DFT results

| formula | symmetry | functional | shear modulus (Hill average) [GPa] | Young's modulus (Hill average) [GPa] | elastic constant C11 [GPa] | elastic constant C12 [GPa] |
|---|---|---|---|---|---|---|
| trigonal strontium indium arsenide (SrInAs) | P3m1 | GGA-PBEsol | 22.46 | 56.69 | 77.71 | 23.45 |